r²SCAN+rVV10 gives trigonal intermetallic CaMg2Bi2 in P-3m1, No. 164 an elastic shear modulus of 27 GPa and a Young modulus of 66 GPa.

r2SCAN predicts that cubic Ir1 P1 S1 in P2_13, No. 198 has an elastic shear modulus of 139 GPa and a Young modulus of 341 GPa.

r2SCAN predicts that Gd2Fe3Ni7 in Cmmm has an elastic shear modulus of 60 GPa and a Young modulus of 158 GPa.

r²SCAN+rVV10 predicts that rhombohedral Cd2 Ge1 Mg1 Se2 Te2 in R3m, No. 160 has an elastic shear modulus of 16 GPa and a Young modulus of 44 GPa.

r2SCAN predicts that rhombohedral intermetallic TiTa7 in R-3m, No. 166 has an elastic shear modulus of 55 GPa and a Young modulus of 151 GPa.

r2SCAN predicts that CoGaO3 in C2/m has an elastic shear modulus of 89 GPa and a Young modulus of 232 GPa.

r²SCAN+rVV10 gives trigonal SiCH3 in P-3, No. 147 an elastic shear modulus of 16 GPa and a Young modulus of 40 GPa.

r²SCAN+D4 predicts that trigonal Bi6 Po1 Te2 in P-3m1, No. 164 has an elastic shear modulus of 24 GPa and a Young modulus of 58 GPa.

r2SCAN gives hexagonal scandium magnesium boride (ScMgB4) in P6/mmm, No. 191 an elastic shear modulus of 147 GPa and a Young modulus of 343 GPa.

r²SCAN+D4 predicts that tetragonal Ag2 In4 Mg1 Se4 Te4 in P-42m, No. 111 has an elastic shear modulus of 15 GPa and a Young modulus of 38 GPa.

r2SCAN gives K2AuAl3Te6 in C2/c an elastic shear modulus of 11 GPa and a Young modulus of 29 GPa.

r2SCAN gives orthorhombic strontium manganese vanadium oxide (SrMnVO5) in Pbam, No. 55 an elastic shear modulus of 55 GPa and a Young modulus of 144 GPa.

r2SCAN gives HfRuTe in F-43m an elastic shear modulus of 67 GPa and a Young modulus of 175 GPa.

r²SCAN+rVV10 gives orthorhombic tantalum niobium telluride (TaNbTe6) in Amm2, No. 38 an elastic shear modulus of 26 GPa and a Young modulus of 66 GPa.

r2SCAN predicts that cubic B4 Hf3 O12 in I-43d, No. 220 has an elastic shear modulus of 24 GPa and a Young modulus of 65 GPa.

r2SCAN gives tetragonal As1 B4 P3 in I-42m, No. 121 an elastic shear modulus of 164 GPa and a Young modulus of 368 GPa.

r2SCAN gives cubic calcium neodymium oxide (Ca3NdO4) in Pm-3m, No. 221 an elastic shear modulus of 82 GPa and a Young modulus of 202 GPa.

r2SCAN predicts that Na3Li3Fe2F12 fluoride garnet has an elastic shear modulus of 25 GPa and a Young modulus of 64 GPa.

r²SCAN+rVV10 predicts that monoclinic potassium tantalum oxide (K3TaO4) in P2/c, No. 13 has an elastic shear modulus of 30 GPa and a Young modulus of 77 GPa.

In the lab, Ta2N (P63/mmc) shows a Young's modulus of 400 GPa (film, vacuum annealed at 600 C, on sapphire, nanoindentation). r2SCAN predicts that β-Ta2N has an elastic shear modulus of 162 GPa and a Young modulus of 412 GPa.

r2SCAN predicts that MnBe2 in P63/mmc has an elastic shear modulus of 154 GPa and a Young modulus of 309 GPa.

r²SCAN+U predicts that orthorhombic nickel palladium oxide (NiPd4O5) in Ama2, No. 40 has an elastic shear modulus of 42 GPa and a Young modulus of 116 GPa.

PBEsol predicts that trigonal indium sulfide (In4S5) in P-3m1, No. 164 has an elastic shear modulus of 14 GPa and a Young modulus of 36 GPa.

r²SCAN+rVV10 predicts that rhombohedral Ge4 Mg1 Te5 in R-3m, No. 166 has an elastic shear modulus of 37 GPa and a Young modulus of 91 GPa.

r2SCAN predicts that InAl(BO3)2 in R-3 has an elastic shear modulus of 107 GPa and a Young modulus of 271 GPa.

r2SCAN predicts that hexagonal rubidium tantalum sulfide (RbTaS2) in P6_3/mmc, No. 194 has an elastic shear modulus of 51 GPa and a Young modulus of 127 GPa.

r²SCAN+rVV10 predicts that tetragonal intermetallic ScMgAl2 in P4/mmm, No. 123 has an elastic shear modulus of 67 GPa and a Young modulus of 155 GPa.

r²SCAN+rVV10 predicts that tetragonal actinium tantalum oxide (AcTa2O6) in P4/mmm, No. 123 has an elastic shear modulus of 117 GPa and a Young modulus of 299 GPa.

r2SCAN predicts that B19 MoRh has an elastic shear modulus of 140 GPa and a Young modulus of 360 GPa.

r2SCAN predicts that rhombohedral intermetallic ScW3Re in R3m, No. 160 has an elastic shear modulus of 119 GPa and a Young modulus of 309 GPa.

r2SCAN predicts that orthorhombic intermetallic Sc2TcCu in Pmma, No. 51 has an elastic shear modulus of 28 GPa and a Young modulus of 77 GPa.

PBEsol gives hexagonal calcium beryllium germanide (CaBeGe) in P6_3/mmc, No. 194 an elastic shear modulus of 53 GPa and a Young modulus of 124 GPa.